Crystal; Space group; System; Functional; Remark; E_form [eV atom⁻¹]
AgGaSeTe; P4mm; -; DFT-r2SCAN; -; 0.09
monoclinic HfMoW2Si5; Cm, #8; -; DFT-PBEsol; -; -0.32
Li6Cl5I; Cmmm; -; PET-OMAD-S (machine-learned potential); -; -1.74
monoclinic Zn2MgO3; Cm, #8; ordered, space group Cm, 39% unlike pairs; r2SCAN+D4; doubtful: it includes the strain energy of another functional's geometry; -2.12